Calculated properties

gaseous Mo(OSiH3)(OH)F4 by ωB97X-D3(BJ) -> dipole moment 2.24 D
isolated neutral Ga–Ir atom pair, μ < 0 if Ir is δ−, lowest-energy electronic solution found by scalar-relativistic r2SCAN -> dipole moment (0.35 Å apart) 1.30 D, dipole moment (0.4 Å apart) -3.70 D, dipole moment (0.45 Å apart) -1.76 D, dipole moment (0.5 Å apart) -1.18 D, dipole moment (0.6 Å apart) -0.46 D, dipole moment (0.7 Å apart) -0.17 D